Computed values

Ta2Fe3Co (R-3m) (120° magnetically ordered state) was studied in LDA, where its net magnetic moment μ equals 0.00 Bohr magnetons per atom.
Within PET-OMat-S (machine-learned potential), Ta5Mn3 (P4/mmm) is found to have a volume of 15.4 Å^3/atom.
Within PBEsol, Sr2PtHg (R3m) is found to have a calculated Eg of 0.00 eV.
SrCuTe2 (Cmcm) was studied in WC (remark: doubtful: it includes the strain energy of another functional's geometry), where its formation energy equals -0.74 eV/atom.
Ba3CaW2O6F8 (P1) was studied in LDA (remark: doubtful), where its hole conductivity effective mass (directional harmonic mean) equals 3.594 mₑ.
SnSbSe2 (P21/m) (-0.5% biaxial strain parallel to (001)) was studied in r2SCAN, where its cell parameter a equals 5.032 angstrom, its lattice parameter b equals 4.095 angstrom, its cell parameter along the c axis equals 11.26 angstrom, its density equals 5.707 g/cm3, its mean nearest-neighbour (NN) spacing equals 2.652 angstrom and its shortest Sn–neighbor distance in the first coordination shell equals 2.733 angstrom.
AsNO (Cc) was studied in r2SCAN, where its Hill shear modulus equals 28.79 GPa, its E_VRH equals 71.23 GPa, its Poisson's ratio (Hill) equals 0.237, its polycrystalline P-wave velocity equals 4.639 km/s and its transverse elastic wave velocity in the polycrystal equals 2.723 km/s.
Within MACE-MPA-0 (machine-learned potential), Ba2MoWO6 (Fm-3m) is found to have a bulk modulus of 141 GPa.
Cs2LiMnH6 (P-3m1) was studied in PBEsol, where its formation energy equals -0.24 eV/atom.
Ti3Cu2Al (P4/mmm) was studied in vdW-DF-cx (remark: doubtful: it includes the strain energy of another functional's geometry), where its formation energy equals -0.19 eV/atom.
Within HSE06, Hf3Zr2TiCu6 (Cmm2) is found to have a DOS within ~0.4 eV of EF of 0.446 states/eV per atom.
WMn4Al (F-43m) was studied in HSE03 (remark: doubtful), where its Poisson's ratio (Hill) equals 0.227, its polycrystalline P-wave velocity equals 4.845 km/s, its transverse elastic wave velocity in the polycrystal equals 2.878 km/s and its Debye temperature (elastic) equals 375.7 K.
Within r2SCAN, Mg2Zn2S3Te (Pmmm) is found to have a volume of 18.9 Å^3/atom.
Sc2Ni2Ge3 (Cmcm) was studied in HSEsol, where its calculated Eg equals 0.00 eV.
As measured, Li3AsO4 (orthorhombic, Pnma) has a density of 3.07 g/cm³. Within HSE06, Li3AsO4 (P-43n) is found to have a cell parameter a of 5.473 angstrom, a density of 3.236 g/cm3, a mean nearest-neighbour (NN) spacing of 1.828 angstrom, a shortest As–neighbor distance in the first coordination shell of 1.696 angstrom and a longest As–X distance (X = first-shell neighbor) of 1.696 angstrom.
Within PET-MAD-S 1.6 (machine-learned potential), ScSi2 (Cmcm) is found to have a bulk modulus of 89 GPa.
Within PBEsol, SrTa2O6 (P-31m) (+2.4% biaxial strain in the (10-10) plane, other dimensions held) is found to have an elastic strain energy of 10.09 meV atom⁻¹ and an average in-plane stress (tensile positive) of 4.822 GPa.
LiLuNiPb (F-43m) (+1% biaxial strain in the (001) plane) was studied in MS-B86bl (remark: doubtful: the gap is so narrow that the bands may be inverted), where its electron effective mass equals 0.62 mₑ.
enargite-type Cu3PSe4 was studied in PET-OMAD-S (machine-learned potential), where its Hill shear modulus equals 29.07 GPa, its E_VRH equals 77.08 GPa, its Poisson's ratio (Hill) equals 0.326, its polycrystalline P-wave velocity equals 4.482 km/s, its transverse elastic wave velocity in the polycrystal equals 2.279 km/s and its Debye temperature (elastic) equals 280.4 K.
Within PBEsol, Ti2HfIr2CoAl2 (P-4m2) is found to have a C33 of 195.3 GPa, a C44 of 109.9 GPa, a Poisson's ratio (Hill) of 0.350, a polycrystalline P-wave velocity of 4.990 km/s, a transverse elastic wave velocity in the polycrystal of 2.396 km/s and a Debye temperature (elastic) of 328.1 K.
Ag2Zn5Al (I4/mmm) (starting from the I4mm structure) was studied in PBEsol, where its DOS within ~0.2 eV of EF equals 0.314 states/eV per atom and its total-energy difference E − E_I4/mmm equals 0.00 meV atom⁻¹.
Experimentally, MnAs (P63/mmc) has a formation enthalpy of -14 kcal/mol (298 K). Within PET-OMat-S (machine-learned potential), MnAs (P63/mmc) is found to have a formation energy of -0.25 eV/atom.
SrAgTeCl (P4/nmm) was studied in PBEsol+D3(BJ), where its volume equals 24.1 Å^3/atom.
W2HfVN4 (R3m) was studied in PBEsol, where its calculated Eg equals 0.00 eV.